First-principles data

With r2SCAN, we obtain for the alpha-KHF₂ (1 0 0) surface (outermost layer half a plane of KH, subsurface F, from the bulk band edges) an ionization energy of 7.83 eV.
With r2SCAN, we obtain for the monoclinic Ba₂Cd(HPO₄)₂(H₂PO₄)₂ (0 0 1) surface (space group No. 14) (outermost layer O, subsurface O, Ba (out of BaO) and O, from the bulk band edges) an ionization energy of 6.68 eV.